{"compound": "Cu2GeTe2Se", "space_group": "#44", "method": "r2SCAN+rVV10, harmonic", "minimum r2SCAN phonon frequency at cell-doubling zone-boundary points (negative if imaginary) [cm^-1]": 40, "highest Γ-point phonon frequency without LO-TO splitting (r2SCAN) [cm^-1]": 225, "frequency of the lowest-lying optic mode at the Brillouin-zone centre (r²SCAN, imaginary taken as negative) [cm^-1]": 51, "phonon DOS centroid (r2SCAN) [cm^-1]": 135, "vibrational zero-point energy at the r²SCAN level [meV per atom]": 25.2, "edge wavenumber ratio ν_high/ν_low for the first gap in the r2SCAN lattice vibration spectrum (1 in the absence of a gap)": 1.04}